DFT results

At the DFT-PBEsol level, a neutral V vacancy (site 1 of 5) in V12Al3Sn (Pmmm) (32-atom cell) shows a density of electronic states g(E) within roughly 0.4 eV on either side of the Fermi level of 1.250 states/eV per atom.
At the DFT-PBEsol level, a neutral native Zn interstitial in SrZn₄Si₃ (P4/mmm) (32-atom host supercell, chemical potentials taken from the elemental phases) shows a ΔEf of 1.3 eV.
At the hybrid DFT (HSE06) level, a substitutional Cs impurity at the K site in K₂HfTaO₆ (Fm-3m) (1/8 substitution) shows a density of electronic states g(E) within roughly 0.4 eV on either side of the Fermi level of 0.430 states/eV per atom.
At the DFT (r2SCAN) level, the (11-20) face of ordered Cd₀.₆Zn₀.₄S₀.₂Se₀.₈ (R3m) (film 8.3 angstroms in thickness) shows an ionisation energy of 6.0 eV.